First-principles data

r2SCAN+rVV10//rev-vdW-DF2 predicts that Al(CH₃CH(CH₂)CH₃)2(Me-amd) on Al/Sc-terminated Al₃Sc(111) (Me-amd: N,N'-dimethylacetamidinate) (remark: the same calculation in rev-vdW-DF2 missed its lab check on binding energies) has a harmonic free energy of adsorption at 10 Pa (200 °C) of 0.06 eV.
r2SCAN+rVV10//rev-vdW-DF2 predicts that CH₃C(CH₃)NH adspecies on the Al termination of Ni₂Al₃(101̄1) (remark: the same calculation in rev-vdW-DF2 missed its lab check on binding energies) has a harmonic free energy of adsorption at 10 Pa (200 °C) of -0.98 eV, a harmonic free energy of adsorption at 10 Pa (300 °C) of -0.69 eV and a harmonic free energy of adsorption at 10 Pa (400 °C) of -0.40 eV.
RPBE//rev-vdW-DF2 gives Al(Me-amd)I2* on mixed Al/Co-terminated CoAl(110) (Me-amd: N,N'-dimethylacetamidinate) (remark: the same calculation in rev-vdW-DF2 missed its lab check on binding energies; an adsorbate has partly split) a harmonic free energy of adsorption at 10 Pa (300 °C) of -0.01 eV and a harmonic free energy of adsorption at 10 Pa (400 °C) of 0.27 eV.
optB88-vdW//rev-vdW-DF2 predicts that CH₃CCH adspecies on the Al termination of NiAl(100) (remark: the same calculation in rev-vdW-DF2 missed its lab check on binding energies) has a harmonic free energy of adsorption at 10 Pa (200 °C) of -1.64 eV, a harmonic free energy of adsorption at 10 Pa (300 °C) of -1.36 eV and a harmonic free energy of adsorption at 10 Pa (400 °C) of -1.10 eV.